DFT results

Compound & Functional & Remark & Standard deviation over sites of the Fermi level, counted upwards from the conduction band minimum, at which the ion takes two electrons and parts into a neutral O vacancy and a distant ion (charge +1) [eV] \\
\hline
Cl_O in low-density a-InGaZnO$_{4}$ (4.75 g/cm³) & HSE06 (relaxed in HSE06) & a learned potential made the glass; not checked against measurements; the sites that gave a value needn't be typical & 0.23 \\